C18H14O2S2 [P-1], at 1 GPa | HSE06+D3(BJ) | computed band-gap energy: 1.41 eV
CaTiGe2O7 [C2, monoclinic] | EV93 (remark: doubtful) | effective mass of electrons: 3.20 m_e
ordered Sn2.5Si1.5Pb [Imm2, orthorhombic] | vdW-DF2 | volume: 35.4 Å³ per atom
Nb2SiSTe [P3m1, trigonal] | optB88-vdW | volume: 21.4 Å³ per atom
Nb4WCr3N4 [Amm2, orthorhombic], -0.5% uniaxial strain along [100] | GGA-PBEsol | volume: 11.2 Å³ per atom
Ca3HfTiO7 [I4mm, tetragonal] | HSE06 hybrid DFT | computed direct band gap: 3.670 eV
ordered Cd0.5Zn0.5Se0.25Te0.75 [Fmm2, orthorhombic], C2 order | evGW0@r2SCAN | computed band-gap energy: 1.54 eV
TaRuN [P4/nmm, tetragonal] | MACE-MPA-0 (machine-learned potential) (remark: doubtful: it relaxed to a cell whose proportions differ from the given one's by over 8%) | Hill shear modulus: 78.86 GPa | polycrystalline Young's modulus (Hill): 214.6 GPa | elastic stiffness c11: 479.3 GPa | elastic stiffness c12: 247.8 GPa | elastic stiffness c13: 175.7 GPa | elastic stiffness c33: 277.9 GPa
CeCu2BiO2Se2 [P4mm] | MACE-MPA-0 (machine-learned potential) | E_f: -1.37 eV per atom
Ga5Al3Bi8 [Amm2] | r2SCAN meta-GGA | mass density: 6.792 g/cm³ | mean nearest-neighbour (NN) spacing: 2.751 Å | a-axis length: 4.500 Å | b lattice parameter: 17.98 Å | cell length c: 12.70 Å | mean distance d_avg of the 4 nearest atoms from the Bi site: 2.753 Å
reidite (ZrSiO4) [I4_1/a, tetragonal], at 4 GPa | r2SCAN meta-GGA | median energy of optical excitations: 10.03 eV
HfZrSiO6 [P3m1] | HSEsol | computed direct band gap: 3.804 eV
BaIn [I4/mmm] | r2SCAN meta-GGA | volume: 37.5 Å³ per atom
B2 IrAl, +0.75% uniaxial strain along [001] | r2SCAN meta-GGA (remark: doubtful: the average over energy may be far from the value at the Fermi level itself, and can even change the other way) | DOS near EF (about ±0.2 eV): 0.283 states/eV per atom
Al4NP2Sb [Ima2] | GGA-PBEsol | E_f: -0.37 eV per atom
AgNi2InSb [P3m1] | GGA-PBEsol (remark: without LO-TO splitting) | highest phonon wavenumber at q = 0 (without LO–TO splitting): 241 cm^-1